DFT results

At the transition-state theory on r²SCAN+rVV10 level, the reaction O-H* + Ru(tmm)(CO)3 → O-Ru(CO)3(tmm·H)* (Ru(tmm)(CO)3 = tricarbonyl(trimethylenemethane)ruthenium) at a full inhibitor layer of butanethiol (bound by BuSH + OH* → C4H9S* + H2O; 5.6 per nm²), less one molecule per cell, on model native oxide of Cu: Cu2O(100), bridging OH coverage 5.6 per nm² (10 Pa gas pressure, 1.43 nm² cell) (remark: not checked against measurements; from a constrained structure, not a true saddle; with estimated vibrations) shows a log10 of the prefactor of the reaction from the adsorbed state in s⁻¹ at 250 °C of 12.9 and a log10(k/s⁻¹) from the adsorbed state at 250 °C of -29.1.

At the transition-state theory on r²SCAN+rVV10 level, the reaction [C2H2N3]* + MoO2Cl2 → Cl* + [C2H2N3]MoO2Cl at a full inhibitor layer of 1,2,4-triazole (bound by triazole + OH* → C2H2N3* + H2O; 3.4 per nm²), less one molecule per cell, on a-SiO2 with an OH site density of 4.1 sites/nm² (10 Pa gas pressure, 1.45 nm² cell) (remark: not checked against measurements; one patch of a glass that a learned potential made; the slab has a lower form; with estimated vibrations) shows a log10 of the prefactor of the reaction from the adsorbed state in s⁻¹ at 400 °C of 12.9 and a log10(k/s⁻¹) from the adsorbed state at 400 °C of 3.6.

According to transition-state theory on r²SCAN+rVV10, the reaction [C4H8O]* + Ru(PhEt)(Et-chd) → [C4H8O]Ru(PhEt)* + Et-chd (Ru(PhEt)(Et-chd) = (1-ethyl-1,4-cyclohexadiene)(ethylbenzene)ruthenium) at a full inhibitor layer of butanal (bound by butanal → C4H8O*; 0.9 per nm²) on a-Si3N4 surface bearing 4.3 NH2 groups and 4.3 NH groups per nm² (10 Pa gas pressure, 1.16 nm² cell) (remark: not checked against measurements; a spectator ligand has slipped on or left its metal; from a constrained structure, not a true saddle; its edge-sharing tetrahedra may be unusually reactive; one patch of a glass that a learned potential made; the constraint may raise the top; the slab has a lower form; with estimated vibrations) has a log10 of the prefactor of the reaction from the adsorbed state in s⁻¹ at 250 °C of 15.5 and a log10(k/s⁻¹) from the adsorbed state at 250 °C of -20.5.

According to transition-state theory on r²SCAN+rVV10, the reaction AcOH → C2H3O2* + H* (by C-H scission; AcOH = acetic acid) on bare copper(111) (10 Pa gas pressure, 0.88 nm² cell) (remark: this method missed its lab check on sticking probabilities; with estimated vibrations) has a log10 of the prefactor of the reaction from the adsorbed state in s⁻¹ at 250 °C of 13.1 and a log10(k/s⁻¹) from the adsorbed state at 250 °C of 2.2.

At the transition-state theory on r²SCAN+rVV10 level, the reaction Si-H* + SiH3(NSi2H6) → Si-NSi2H6* + SiH4 on H-passivated Si(100)-2×1 with each dimer atom bonded to one H (10 Pa gas pressure, 1.18 nm² cell) (remark: this method missed its lab check on sticking probabilities; the saddle covers only part of the step; with estimated vibrations) shows a log10 of the prefactor of the reaction from the adsorbed state in s⁻¹ at 250 °C of 10.9 and a log10(k/s⁻¹) from the adsorbed state at 250 °C of -5.1.

At the transition-state theory on r²SCAN+rVV10 level, the reaction [CH3O]* + Ru(EtCp)2 → EtCp* + [CH3O]Ru(EtCp) (Ru(EtCp)2 = bis(ethylcyclopentadienyl)ruthenium) at a full inhibitor layer of trimethoxy(propyl)silane (bound by Si(nPr)(OMe)3 → SiC5H13O2* + CH3O*; 1.7 per nm²), less one molecule per cell, on bare TiN(100) (1.78 nm² cell, gas at 10 Pa) (remark: not checked against measurements; an unconfirmed saddle; its electronic state is in doubt; with estimated vibrations) shows a log10 of the prefactor of the reaction from the adsorbed state in s⁻¹ at 250 °C of 13.5 and a log10(k/s⁻¹) from the adsorbed state at 250 °C of -9.3.

At the transition-state theory on r²SCAN+rVV10 level, the reaction O-H* + Hf(MeCp)2Me(OMe) → O-Hf(MeCp)2Me* + MeOH (Hf(MeCp)2Me(OMe) = methoxo(methyl)bis(methylcyclopentadienyl)hafnium) on a-Al2O3 with an OH site density of 7.2 sites/nm² (10 Pa gas pressure, 2.22 nm² cell) (remark: this method missed its lab check on sticking probabilities; a lower path may exist; includes a rearrangement of the surface; one patch of a glass that a learned potential made; the slab has a lower form; with estimated vibrations) shows a log10 of the prefactor of the reaction from the adsorbed state in s⁻¹ at 250 °C of 14.2 and a log10(k/s⁻¹) from the adsorbed state at 250 °C of 7.3.

According to transition-state theory on r²SCAN+rVV10, the reaction C3H9Si* + H2 → C3H10Si + H* at a full inhibitor layer of (dimethylamino)trimethylsilane (bound by SiMe3(NMe2) + H* → SiC3H9* + C2H7N; 3.9 per nm²) on a-Ta2O5 with an OH site density of 4.7 sites/nm² (10 Pa gas pressure, 1.27 nm² cell) (remark: this method missed its lab check on layers' densities and losses; one patch of a glass that a learned potential made; the slab has a lower form; with estimated vibrations) has a log10 of the prefactor of the reaction from the adsorbed state in s⁻¹ at 250 °C of 9.6 and a log10(k/s⁻¹) from the adsorbed state at 250 °C of -12.9.

At the transition-state theory on r²SCAN+rVV10 level, the reaction SiMe2(tBu)(NMe2) → SiMe2(tBu)* + NMe2* (SiMe2(tBu)(NMe2) = (tert-butyl)(dimethylamino)dimethylsilane) on bare ruthenium(0001) (10 Pa gas pressure, 1.01 nm² cell) (remark: this method missed its lab check on sticking probabilities; a lower path may exist; crowded by its periodic images; with estimated vibrations) shows a log10 of the prefactor of the reaction from the adsorbed state in s⁻¹ at 250 °C of 12.6 and a log10(k/s⁻¹) from the adsorbed state at 250 °C of 1.1.

According to transition-state theory on r²SCAN+rVV10, the reaction [C4H9S]* + MoCl5 → Cl* + [C4H9S]MoCl4 at a full inhibitor layer of butanethiol (bound by BuSH + OH* → C4H9S* + H2O; 3.3 per nm²), less one molecule per cell, on a-HfO2 with an OH site density of 6.7 sites/nm² (10 Pa gas pressure, 1.19 nm² cell) (remark: not checked against measurements; from a constrained structure, not a true saddle; one patch of a glass that a learned potential made; the products lie above the transition state; with estimated vibrations) has a log10 of the prefactor of the reaction from the adsorbed state in s⁻¹ at 400 °C of 13.2.

At the transition-state theory on r²SCAN+rVV10 level, the reaction [C5H4N]* + Ru(EtCp)2 → EtCp* + [C5H4N]Ru(EtCp)* (Ru(EtCp)2 = bis(ethylcyclopentadienyl)ruthenium) at a full inhibitor layer of pyridine (bound by pyridine → C5H4N* + ½ H2; 4.7 per nm²) on bare W(110) (1.48 nm² cell, gas at 10 Pa) (remark: not checked against measurements; from a constrained structure, not a true saddle; with estimated vibrations) shows a log10 of the prefactor of the reaction from the adsorbed state in s⁻¹ at 250 °C of 12.6 and a log10(k/s⁻¹) from the adsorbed state at 250 °C of -40.8.

According to transition-state theory on r²SCAN+rVV10, the reaction MoO2Cl2 → MoO2Cl2* (between the inhibitors) at a full inhibitor layer of 1-hexyne (bound by BuCCH → C6H9* + ½ H2; 5.9 per nm²), less one molecule per cell, on bare molybdenum(110) (10 Pa gas pressure, 1.54 nm² cell) (remark: not checked against measurements; from a constrained structure, not a true saddle; the top may be a constrained point on the way into the layer; with estimated vibrations) has a log10 of the prefactor of the reaction from the adsorbed state in s⁻¹ at 400 °C of 12.2 and a log10(k/s⁻¹) from the adsorbed state at 400 °C of 7.7.

According to transition-state theory on r²SCAN+rVV10, the reaction O-[C4H12NSi]* + Ru(EtCp)2 → O-Ru(EtCp)* + [C4H12NSi]EtCp* (Ru(EtCp)2 = bis(ethylcyclopentadienyl)ruthenium) at a full inhibitor layer of bis(dimethylamino)dimethylsilane (bound by SiMe2(NMe2)2 + H* → SiC4H12N* + C2H7N; 2.3 per nm²), less one molecule per cell, on m-ZrO2(-111) hydroxylated with 4.5 bridging OH nm⁻² (10 Pa gas pressure, 1.33 nm² cell) (remark: not checked against measurements; from a constrained structure, not a true saddle; with estimated vibrations) has a log10 of the prefactor of the reaction from the adsorbed state in s⁻¹ at 250 °C of 12.5 and a log10(k/s⁻¹) from the adsorbed state at 250 °C of -53.2.

At the transition-state theory on r²SCAN+rVV10 level, the reaction NH2* + Hacac → acac* + NH3 (Hacac = acetylacetone (enol)) on (3 NH2 + 1 NH3) per 4 top Al atoms on AlN(0001) (10 Pa gas pressure, 1.00 nm² cell) (remark: this method missed its lab check on sticking probabilities; an upper limit; from a constrained structure, not a true saddle; the polar slab has an unscreened field; with estimated vibrations) shows a log10 of the prefactor of the reaction from the adsorbed state in s⁻¹ at 250 °C of 12.9 and a log10(k/s⁻¹) from the adsorbed state at 250 °C of -24.3.